DFT results

[DFT (PBEsol)] tetragonal Cu3Mn2Zr (space group P4/mmm), at the lattice parameters of ZrMn2Zn3: magnetic moment per atom = 0.00 Bohr magnetons per atom
[v2-sregTM] tetragonal Mn3MoPd12 (space group P4/mmm): magnetic moment per atom = 0.88 Bohr magnetons per atom
[DFT (PBEsol)] tetragonal BiFrMn (space group P4/nmm): magnetic moment per atom = 0.00 Bohr magnetons per atom
[HSEsol] cubic Mn7O12Sr: magnetic moment per atom = 1.35 Bohr magnetons per atom
[WC] tetragonal BFeY (space group P4/nmm): magnetic moment per atom = 0.22 Bohr magnetons per atom
[BEEF-vdW] trigonal Cs2I6LiMn (space group P-3m1): magnetic moment per atom = 0.40 Bohr magnetons per atom
[optB86b-vdW] rhombohedral NaO3Ru (space group R-3c) (remark: not the ground state): magnetic moment per atom = 0.12 Bohr magnetons per atom
[DFT (PBEsol)] tetragonal Co4Ni (space group I4/mmm): magnetic moment per atom = 1.42 Bohr magnetons per atom
[DFT (PBEsol)] monoclinic Ca2CoNi3 (space group C2/m), at the lattice parameters of Ca2CoPt3: magnetic moment per atom = 0.00 Bohr magnetons per atom
[DFT (r2SCAN)] SmSeF (space group P4/nmm), on the lattice of SmSF: magnetic moment per atom = 1.68 Bohr magnetons per atom
[DFT (r2SCAN)] rhombohedral Fe3N8 (space group R-3m), FM configuration: magnetic moment per atom = 0.31 Bohr magnetons per atom
[DFT (PBEsol)] cubic Cr5MgSe8 (space group F-43m): magnetic moment per atom = 1.14 Bohr magnetons per atom
[DFT (LDA)] orthorhombic CoPd3 (space group Cmmm): magnetic moment per atom = 0.73 Bohr magnetons per atom; vs experiment: CoPd3 (phase not stated): saturation moment per atom = 0.84 μB
[rMS-RPBEl] hexagonal S2Se2VZr (space group P-6m2): magnetic moment per atom = 0.18 Bohr magnetons per atom
[DFT (r2SCAN)] tetragonal Al2Fe2Y (space group I4/mmm), alternating spin-up and spin-down (110) planes: magnetic moment per atom = 0.00 Bohr magnetons per atom
[DFT (PBEsol)] Ag2Cr2SnS6 (space group C2/c): magnetic moment per atom = 0.55 Bohr magnetons per atom
[r2SCAN+rVV10] cubic Al4CoO8Zn (space group F-43m): magnetic moment per atom = 0.21 Bohr magnetons per atom
[MS0] trigonal C6CrSi4W (space group P3m1), +2.4% equibiaxial strain in (0001): magnetic moment per atom = 0.17 Bohr magnetons per atom
[EV93] GdNiPb2 (space group P4/nmm), on the lattice of GdNiSb2: magnetic moment per atom = 1.78 Bohr magnetons per atom
[DFT (LDA)] tetragonal O (space group P4_2/mnm): magnetic moment per atom = 1.00 Bohr magnetons per atom
[AM05] tetragonal Ag2CuFeO8P2 (space group P-4), at the lattice parameters of Ag2FeCuAs2O8: magnetic moment per atom = 0.36 Bohr magnetons per atom
[DFT (PBEsol)] tetragonal Co3Cu3Fe2 (space group P-4m2), -2% [110] uniaxial strain: magnetic moment per atom = 1.25 Bohr magnetons per atom
[DFT (r2SCAN)] rhombohedral BaCoO8Se2 (space group R-3), moments aligned ↑↑↓: magnetic moment per atom = 0.08 Bohr magnetons per atom
[MS-B86bl] cubic Fe3Mo (space group Pm-3m): magnetic moment per atom = 0.50 Bohr magnetons per atom